DFT results

Formula  Symmetry  Case  Theory  Remark  Surface energy [J/m²]
rhombohedral IrRh2CoAl4(11-20) surface  R-3m  8.3-Å-thick slab  r2SCAN+rVV10  doubtful: it includes the strain energy of another functional's geometry  2.4
tetragonal ZrGa2Al(100) surface  I-4m2  3.9-Å-thick slab  r2SCAN+SOC  -  1.7
orthorhombic Pu2Pt(010) surface  Pnma  8.2-Å-thick slab  PBEsol  -  1.2
orthorhombic Pd2Al(100) surface  Pnma  8.1-Å-thick slab  PBEsol  -  1.9
monoclinic SrAu2Sn2(100) surface  P2_1/m  9.5-Å-thick slab  PET-OMat-S (machine-learned potential)  -  0.5
Zr2Pt2GaSb  I-42d  (110) surface, 8.8 Å film  HSE06  doubtful: it includes the strain energy of another functional's geometry  1.9
orthorhombic UBC(100) surface  Cmcm  3.6-Å-thick slab  r²SCAN  -  2.5
hexagonal LaMn3Ge2(10-10) surface  P6_3/mmc  10.5-Å-thick slab  PET-OMat-S (machine-learned potential)  -  1.6